Computed values

* trigonal CrHfN<sub>3</sub>Ti (P3m1), (11-20) facet, 9.2 Å thin film: DFT-PBEsol (remark: not the ground state) electronic density of states near the Fermi level (within about 0.2 eV) 0.376 states/eV per atom, degree of spin polarisation around E<sub>F</sub> 10.04 %, largest on-site spin moment 1.924 μB
* tetragonal CHf<sub>2</sub>N<sub>2</sub>Nb (I4mm), point defect Zr<sub>Hf</sub> (next to 4 C and 2 N), on 1 of 10 sublattice sites: DFT (r2SCAN) electronic density of states near the Fermi level (within about 0.4 eV) 0.300 states/eV per atom
* orthorhombic gallium(III) arsenate (GaAsO<sub>4</sub>) (C222<sub>1</sub>), (110) facet, 10.0 Å thin film: optPBE-vdW EA 5.15 eV
* orthorhombic Ac<sub>2</sub>FeN<sub>3</sub> (Immm): hybrid DFT (HSE06) theoretical width of the largest electronic gap close to E<sub>F</sub> 0.667 eV, theoretical energy gap between occupied and unoccupied states 0.667 eV, largest on-site spin moment 2.745 μB
* Fe3As (P63/mmc), (0001) surface, 8.4 Å film: HSE03 work function Φ 4.42 eV
* Y5ScRh3Pd3 (Imm2): hybrid DFT (HSE06) electronic density of states near the Fermi level (within about 0.4 eV) 0.448 states/eV per atom, enthalpy of mixing ΔH<sub>mix</sub> from the Fm-3m end members Sc<sub>2</sub>RhPd and Y<sub>2</sub>RhPd 14.65 meV per atom
* Zr3Fe (P4/mmm): PET-OMat-S (machine-learned potential) stiffness matrix element C44 20.23 GPa, ν<sub>H</sub> 0.371, longitudinal wave velocity of the polycrystalline aggregate 4.479 km s⁻¹, v<sub>t</sub> (polycrystal) 2.031 km s⁻¹, θ<sub>D</sub> from elastic constants 253.4 K
* monoclinic AgO<sub>8</sub>P<sub>2</sub>Rh (C2/m): DFT (r2SCAN) volume per atom 12.0 Å³/atom
* cubic AgMgSr<sub>2</sub> (Fm-3m), point defect Ba<sub>Sr</sub>, on 1 of 16 sublattice sites: PET-MAD-S 1.6 (machine-learned potential) substitution energy 0.01 eV
* TaNbInC (P-6m2), (11-20) surface, 7.9 Å film: r²SCAN+SOC work function Φ 3.79 eV
* Mg3Au12In (P4/mmm): r²SCAN+rVV10 electronic density of states near the Fermi level (within about 0.4 eV) 0.305 states/eV per atom
* rhombohedral La<sub>5</sub>Sb<sub>8</sub>Y<sub>3</sub> (R-3m), point defect Y<sub>La</sub><sup>0</sup> (site 1 of 3), 32-atom host supercell: DFT (r2SCAN) theoretical energy gap between occupied and unoccupied states 0.000 eV
* cubic AuCaLaSn (F-43m), point defect Ca<sub>Sn</sub><sup>0</sup>, 32-atom host supercell: r²SCAN+SOC theoretical energy gap between occupied and unoccupied states 0.000 eV
* Sr3Mn2O7 (I4/mmm), neutral O vacancy (site 3 of 3), 48-atom cell: DFT-PBEsol (remark: not the ground state) electronic density of states near the Fermi level (within about 0.4 eV) 0.093 states/eV per atom, degree of spin polarisation around E<sub>F</sub> 63.45 %, total spin moment per cell 25.94 μB, largest on-site spin moment 2.765 μB
* Ta5Sn, (010) film, about 14 Å thick ({110} on the underlying cubic axes), with V for the outermost Ta: DFT-PBEsol (remark: doubtful) magnetic moment 0.16 Bohr magnetons per atom
* monoclinic Cu<sub>2</sub>SeSnTe<sub>3</sub>Zn (Cm), point defect v<sub>Cu</sub><sup>0</sup>, 32-atom simulation cell, with respect to the elemental phases: PET-MAD-S 1.6 (machine-learned potential) E<sub>f</sub> 0.31 eV
* Cu2GeSTe2 (Imm2), (100) surface, 8.3 Å film: r²SCAN+SOC electronic density of states near the Fermi level (within about 0.2 eV) 0.510 states/eV per atom
* monoclinic Ca<sub>2</sub>Se<sub>4</sub>SrY (P2/m), point defect Ca<sub>Y</sub><sup>0</sup>, 32-atom host supercell: rev-vdW-DF2 electronic density of states near the Fermi level (within about 0.4 eV) 0.232 states/eV per atom
* tetragonal TaW<sub>2</sub> (I4/mmm), point defect v<sub>W</sub><sup>0</sup>, 27-atom cell, W-rich growth conditions: hybrid DFT (HSE06) (remark: doubtful: it includes the strain energy of another functional's geometry) E<sub>f</sub> 4.37 eV
* Ag2CuSiS4 (I-4), Al substituting for Si, 1 in 4: hybrid DFT (HSE06) substitution energy 0.16 eV
* CaLa2Te3 (P-3m1), neutral La-on-Ca antisite, 24-atom cell: v2-sregTM electronic density of states near the Fermi level (within about 0.4 eV) 0.558 states/eV per atom
* trigonal CoO<sub>6</sub>Pt<sub>2</sub> (P-31m), (10-10) facet, 13.2 Å thin film: HISS magnetic moment 0.56 Bohr magnetons per atom
* monoclinic Au<sub>2</sub>Cu<sub>2</sub>PdZn<sub>2</sub> (C2/m), point defect In<sub>Zn</sub>, on 1 of 8 sublattice sites: hybrid DFT (HSE06) electronic density of states near the Fermi level (within about 0.4 eV) 0.244 states/eV per atom
* monoclinic Ba<sub>3</sub>O<sub>9</sub>Sn<sub>2</sub>Ta (P2/m): DFT (r2SCAN) a 5.937 Å, lattice parameter b 4.146 Å, lattice parameter c 9.413 Å